{"formula": "vacancy-ordered double perovskite SnCs₂Cl₆", "sg": "Fm3̄m, No. 225", "case": "V_Sn[0] center, 36-atom supercell, elemental reference states", "xc": "r2SCAN+rVV10", "remark": "doubtful: it includes the strain energy of another functional's geometry", "formation energy [eV]": 7.95}
{"formula": "SiS₂", "case": "In_Si center in a sheet, substituted fraction x = 1/8", "xc": "PBE+D3", "calculated maximum gap around the Fermi energy [eV]": 3.115, "calculated electronic gap between occupied and empty levels [eV]": 0.000}
{"formula": "NiCo₂Si₆", "sg": "P3̄m1, No. 164", "xc": "GGA-PBE", "N(E) within ~0.4 eV of E_F [states/eV per atom]": 0.227}
{"formula": "InS", "case": "Ge_In center in a sheet, 5.56% Ge doping", "xc": "LDA", "calculated maximum gap around the Fermi energy [eV]": 1.399, "calculated electronic gap between occupied and empty levels [eV]": 0.000}
{"formula": "Al₂Ru", "sg": "P3̄m1, No. 164", "xc": "GGA-PBEsol", "remark": "doubtful", "⟨v_F⟩ [10⁵ m/s]": 5.020}
{"formula": "ZrTiCrN₃", "sg": "P3m1, No. 156", "xc": "GGA-PBE", "lattice constant a [Å]": 3.096, "c-axis length [Å]": 7.347}
{"formula": "ordered HfNI₀.₅Br₀.₅", "case": "free-standing 2D crystal", "xc": "HSE", "remark": "doubtful", "EA [eV]": 4.08}
{"formula": "AlGa₂As₃(1 0 0)", "sg": "Imm2, No. 44", "case": "film thickness 6.1 Å", "xc": "GGA-PBE", "EA [eV]": 4.78}